- WV [No. 129]: r²SCAN density 13.40 g/cm³, energy above competing phases 19 meV/atom, cohesive energy 6.38 eV/atom, states at Fermi level 0.90 per eV per atom
- MgAc₂O₄ [No. 139]: r²SCAN electron effective mass 0.50 m_e
- MgKCl₃ [No. 127]: r²SCAN electronic permittivity 2.67, lowest optical vibration at Γ 47 cm⁻¹, highest vibration at Γ, with the longitudinal shift 349 cm⁻¹, mean frequency of the polar vibrations 69 cm⁻¹
- RbSnI3 [R3c]: HSE06 computed least direct gap 1.17 eV
- RhScTe [No. 216], start: r²SCAN: GW (G0W0 from r²SCAN) computed band gap 0.7 eV
- AcBO3 [R3m]: r²SCAN+rVV10 volume 13 Å³/atom
- AlCaLiN₂ [No. 156]: r²SCAN computed Kane energy of the transition across the least direct gap 2.11 eV
- SiBrCl [P21/m]: the Bethe-Salpeter equation (on r²SCAN's bands) binding energy of the lowest singlet exciton by the Bethe-Salpeter equation 1.009 eV, height of the first bright exciton above the lowest singlet 0.000 meV, total oscillator strength of the first bright exciton 1.21 per nm³, best-polarised oscillator strength of the first bright exciton 3.6 per nm³, height of the lowest singlet exciton above the lowest triplet 191.5 meV
- PbBa₂ [No. 194]: r²SCAN volume 43 Å³/atom
- Wadsley–Roth Nb₂TiO₇: r²SCAN magnetic moment 0.0 μB/atom
- MoAlB4 [P6/mmm]: r²SCAN, from the Fermi surface mean plasma frequency 5.79 eV
- BeNbB [No. 194]: r²SCAN density 6.20 g/cm³, energy above competing phases 12 meV/atom, cohesive energy 6.17 eV/atom, states at Fermi level 0.12 per eV per atom
- Ag4TeS7 [P1]: r²SCAN volume 24 Å³/atom
- NaAlSiO4 [Pna21]: r²SCAN electronic permittivity 2.33
- alpha-PbO [P4/nmm]: HSE06+D3 magnetic moment 0.0 μB/atom
- Bi₂LiSbO₆ [No. 146]: HSE06 magnetic moment 0.0 μB/atom
- Tl₇Tm [No. 225]: r²SCAN volume 28 Å³/atom
- Ag₂BaAs₂ [No. 139]: r²SCAN+rVV10 magnetic moment 0.0 μB/atom
- Co₂CeB₂C [No. 139]: phonons alone in r²SCAN, at 300 K mean free path of electrons at 300 K in r2SCAN 7.7 nm
- Hg₃AuSrCs [No. 156]: GGA-PBEsol density 8.84 g/cm³, states at Fermi level 0.62 per eV per atom
- BiAsO₄ [No. 88]: r²SCAN electron effective mass 0.59 m_e
- Cu2AlRhO4 [C2/m]: HSE06 computed least direct gap 3.09 eV
- W₂TaKO₉ [No. 156]: r²SCAN volume 14 Å³/atom
- ReBO₄ [No. 141]: r²SCAN volume 9 Å³/atom